Calculated properties

| crystal | space group | case | functional | remark | result | lab value |
|---|---|---|---|---|---|---|
| Ta8W | I4/mmm | (100) surface, 4.9 Å film | DFT (r2SCAN) | - | work function Φ 3.7 eV | - |
| BaPt2Al2(1 0 0) surface | P4/nmm | t_film = 6.6 Å | DFT (r2SCAN) | - | work function Φ 3.4 eV | - |
| PdPtSi4 | Fdd2 | - | HISS | doubtful: the k-mesh, or the interpolation on it, may be too coarse | N(E) within ~0.4 eV of EF 0.251 states/eV per atom | - |
| ZnVO3 | P-1 | (001) surface, 15.0 Å film | vdW-DF-C09 | - | net spin moment 0.2 μ_B/atom | - |
| Hf2TiTe6 | C2/m | two-dimensional structure, 1 monolayer | r2SCAN+D3(BJ) | - | energy of cleavage 0.3 J m-2 | - |
| GaAlP2 | R-3m | cadmium-on-gallium substitution, site fraction 1/8 | DFT (r2SCAN) | - | lattice constant a 3.858 Å; lattice parameter c 39.17 Å; average nearest-neighbor distance at the 4-coordinate dopant site 2.513 Å; per-atom volume change ΔV/V0 1.291 % | - |
| BaBi2O6 | P-31m | (11-20) surface, 8.4 Å film | hybrid DFT (HSE06) | - | computed Eg 2.7 eV | bulk BaBi2O6 (PbSb2O6 type, P-31m): band gap 1.93 eV |
| TaW2Mo2Si10 | I4/mmm | antimony-on-silicon substitution (next to 1 Mo, 5 Si and 4 W), 10% Sb doping | rev-vdW-DF2 | - | N(E) within ~0.4 eV of EF 0.270 states/eV per atom | - |
| Ca4Pd2Au(10-11) surface | R-3m | t_film = 12.7 Å | hybrid DFT (HSE06) | doubtful: it includes the strain energy of another functional's geometry | specific surface energy 0.7 J m-2 | - |
| Sr2CuOsO6 | I4/m | (100) surface, 5.3 Å film | DFT-PBEsol | - | net spin moment 0.1 μ_B/atom | - |
| GaAlO3 | Cm | neutral vacant aluminum site (site 3 of 3), calculated in a cell of 30 atoms | DFT (r2SCAN) | - | total spin moment ms of the cell 3 Bohr magnetons; largest local spin magnetic moment μ_spin 0.609 Bohr magnetons | - |
| Pd8Si2S | P-1 | neutral Pd-on-Si antisite, 33-atom cell | r2SCAN+D3(BJ) | - | N(E) within ~0.4 eV of EF 0.461 states/eV per atom | - |
| TlSn2Br5 | Fmmm | - | hybrid DFT (HSE06) | - | computed largest spacing between adjacent energy levels near the Fermi level 2.990 eV; computed ε(lowest unoccupied) − ε(highest occupied) 2.990 eV | - |
| BaAuAl6 | P4/mmm | neutral vacant aluminum site (5-fold site), calculated in a cell of 32 atoms | r2SCAN+SOC | - | N(E) within ~0.4 eV of EF 0.267 states/eV per atom | - |
| Ge7Si2C3 | Cm | neutral Ge vacancy (site 1 of 7), 36-atom cell, from the pure elements | hybrid DFT (HSE06) | doubtful: it includes the strain energy of another functional's geometry | defect formation enthalpy ΔHf 1.2 eV | - |
| MgTi2C | P63/mmc | - | PET-OMAD-S (machine-learned potential) | - | ΔHf -0.5 eV atom⁻¹ | - |